Calculated properties

HSE06 gives the Mg-Al pair (Mg_Ga–Al_Ga) in beta-Ga₂O₃ (charge +1, spin 1, on the Ga site with 6 O at a mean 2.00 Å and the Ga site with 6 O at a mean 2.00 Å, about C1 symmetry) a net unpaired spin on all aluminum atoms combined of -0.01 electrons, a net unpaired spin on all gallium atoms combined of -0.02 electrons, a net unpaired spin on all magnesium atoms combined of -0.01 electrons and a net unpaired spin on all oxygen atoms combined of 2.04 electrons.
a mean-field microkinetic model on rev-vdW-DF2 (worse than guessing on published processes) predicts that thermal ALD of TiN on N/Ti-terminated TiN(100) from Ti(CH3)2Cp2, then NH3, then H2 (doses: 10 Pa for 2 s then 100 Pa for 10 s then 100 Pa for 10 s, with 5 s purges) (remark: this model missed its lab check; the model lacks some of a nitride's states, so a lack of growth may be false; the model has no sink for the precursor's carbon, so any that stays limits growth; self-limited growth) has a net growth per cycle (GPC) of N at 400 °C of 2.3 atoms/nm² and a net growth per cycle (GPC) of Ti at 400 °C of 2.3 atoms/nm².
r2SCAN ΔSCF on r2SCAN+rVV10 geometries predicts that an O atom (bonded to N of the surface; accepting an H bond from O) of reacted O3 (split into O2 (on Si) and H2NO (with NH2 from the slab, with no bond to the surface)) on amorphous Si₂N₂O surface with NH₂, OH and NH densities of 1.7, 3.4 and 3.4 nm⁻², respectively (adsorption density 0.85 nm⁻²) (remark: not checked against measurements; one small patch, and a learned potential made the glass; the surface is metastable, as it has a lower form; other products may be lower) has an O 1s XPS shift, initial-state part (ref. O bonded to O in O₃ gas) of -1.03 eV.
DD-RSH-CAM gives interstitial Ar in orthorhombic YF3 (space group Pnma) (remark: the guest may have taken a host atom's site; this charge state isn't settled) a r_min(Ar–F), charge state q = +1 of 2.58 Å.
HSE06-D3(BJ)//r2SCAN+rVV10 predicts that the reaction Mg-O-H* + AlMe3 → Mg-O-AlMe2* + CH4 (next cycle's ligand exchange; following O-H* + MgCp2 → O-Mg(C5H5)* + CpH and then O-Mg(C5H5)* + H2O → O-Mg(OH)* + CpH; the grafted Mg is bonded to two O and one OH of the surface) on α-cristobalite SiO2(101) with 4.9 single silanols per nm² (1.63 nm² cell) (remark: r2SCAN+rVV10 missed its lab check on barriers; other bonds change too; the reference surface relaxed to a lower form; the starting fragment isn't quite the equation's; the surface rearranged as it relaxed) has an activation energy from the adsorbed state of 1.19 eV.
r2SCAN predicts that the H interstitial near the SiO₂/4H-SiC(112̄0) interface (interface 1, 1.8 Å into a-SiO₂, charge +1: bonded to 1 O, charge -1: bonded to 1 O, EF at VBM of 4H-SiC, against gas-phase H₂ molecules) (remark: one site in one model; the H stays a proton, with its electrons on the stack's own atoms; not checked against measurements) has a formation energy for a defect charge of 0 of -0.65 eV and a formation energy for a defect charge of -1 of 0.45 eV.
HSE06-D3(BJ)//r2SCAN+rVV10 predicts that the etch step (*Ge)Ge(OH)3 + H2O(g) + NH3(g) → *GeH + Ge(OH)4(g) + NH3(g) (H2O breaking the last Ge-Ge back bond, with NH3 as the proton's relay; once the site has reacted with 2 H2O) on Ge(100)-(2×1), with one H on each dimer atom (1.28 nm² cell) (remark: not checked against measurements; may include the relief of strain in an etched pit) has a ΔE_rxn with reactants and products at infinite separation of 0.39 eV, a relative energy of the adsorbed product state (separated reactants = 0) of -0.31 eV and an E_des (both gaseous products together) of 0.70 eV.
r2SCAN ΔSCF on r2SCAN+rVV10 geometries predicts that a surface Ga atom (bonded to 3 N, and to N of the adsorbate; 0.1 Å below the adsorbate-free surface's top heavy atom) beside reacted NF3 (split into N2 (with N from the slab, on Ga) and 3 × F (on Ga)) on clean GaN(101̄0) surface (adsorption density 1.01 nm⁻²) (remark: its lab check passed, but had no case like this; its calibration, in a metal, may not carry over; other products may be lower) has a BE(Ga 2p3/2) relative to E_vac of the surface prior to adsorption (single-line experimental calibration) of 1122.75 eV.
B3LYP-D4/C-PCM gives the third transition state of the In-As cleavage reaction in the aqueous etching of InAs by HF (modeled with the In(OH)₂(H₂O)-AsH₂ cluster) (no further explicit waters, etchant at 1 mol/L, a path on which the metal first binds the new group; at this point: In-As breaks) an In–As(leaving group) distance of 3.637 Å and an imaginary frequency magnitude of 69 1/cm.
ωB97M-V/SMD//B3LYP-D4 with 12 explicit outer waters and a learned potential's vibrations predicts that the aqueous conversion of [Ru(C2H7NO)(OH)(H2O)4]⁺ (octahedral, singlet, ligand bound by 1 amine N, protonated at alcohol O) to [Ru(C2H6NO)(H2O)4]⁺ (octahedral, singlet, ligand bound by 1 alcohol O and 1 amine N) (balanced by liquid water; ligand, in any protonation state: ethanolamine) (remark: not checked against measurements; unsure by about 10 kJ/mol) has a change in standard Gibbs free energy at 25 °C of 7.0 kJ/mol.
PBEsol on HSE06 geometries predicts that the Ti-Mg pair (Ti_Hf–Mg_Hf) in ordered Hf₀.₅Zr₀.₅O₂ (space group Pc, #7) (polar orthorhombic phase, Hf and Zr in alternate (001) planes, charge -1, spin 1/2, about C1 symmetry, nucleus: O with 2 Zr at 2.04 to 2.15 Å and 1 Hf at 2.15 Å, 2.81 Å from the atom with the most spin) (remark: this charge is never the stable one) has an isotropic hyperfine interaction with the oxygen-17 nucleus of -3.67 MHz, an anisotropic part b of the ¹⁷O hyperfine interaction (A∥ = a_iso + 2b) of -5.10 MHz, a ¹⁷O quadrupolar coupling constant CQ of 1.92 MHz and a N↑ − N↓ in the atom's Voronoi cell of 0.030 electrons.
r2SCAN on r2SCAN+rVV10 geometries predicts that a Si atom (bonded to 3 H and Si; 2.1 Å above the adsorbate-free surface's top heavy atom) of intact adsorbed Si2H6 on (001) facet of monoclinic-phase HfO₂, fluorinated to 7.6 bridging F per nm² (adsorption density 0.95 nm⁻²) (remark: one of several forms of this termination; the surface is metastable, as it has a lower form) has a Bader atomic charge q(Si) in the electronic ground state of 1.75 e, a Bader charge on core-ionised Si, counting the hole's positive charge of 0.94 e and a screening electrons gained by the adsorbate with the core hole (Bader count, which overstates charge transfer) of 0.11.